DFT results

* Ba2LaRuO6 (P-1, no. 2), substitutional Lu on the Ba site (LuBa), with 12.5% lutetium: DFT-PBEsol (remark: not the ground state; doubtful) net spin moment of the cell 11 μB